Simulation summary

Calculations on Ni<sub>3</sub>Cu<sub>3</sub>Sn<sub>2</sub> intermetallic [R3m, no. 160] with PET-OMat-S (machine-learned potential) yield a lowest optical phonon frequency at Γ (imaginary shown as negative) of 51.84 cm-1.
With DFT-r2SCAN, we obtain for MnPtNi<sub>6</sub> intermetallic [Pmm2, no. 25] a D(E) averaged from about 0.2 eV below to about 0.2 eV above E<sub>F</sub> of 1.076 states/eV per atom, a spin polarization near the Fermi level of -71.56 % and a largest atomic spin magnetic moment of 3.701 μ_B.